DFT results

alpha-quartz silica in P3221, trigonal, (F_O + Al_Si) complex, lowest-energy structure taken separately for each charge
functional: HSEsol
remark: not checked against measurements
transition level ε(1+/0) measured from the VBM: 0.08 eV
linear pressure coefficient of ε(+1/0) − E_VBM: -3 meV/GPa
rate of change with pressure of EC − ET for the (+1/0) level: 108 meV/GPa

monoclinic zirconia, (Sc_Zr + Cl_O) complex, charge -1, spin 1/2, on the O site with 3 Zr at a mean 2.09 Å, about C1 symmetry, nucleus: Zr with 7 O at 2.05 to 2.30 Å, 5.6 Å from the atom with the most spin
functional: PBEsol on HSE06 geometries
remark: hardly checked against measurements for such a metal; much of the isotropic part may be the PAW potential's error; the isotropic part is numerically unsure by about 3 MHz; the orbital term is left out, and may be large; the isotropic part lacks core polarization
⁹¹Zr isotropic hyperfine coupling constant: -6.34 MHz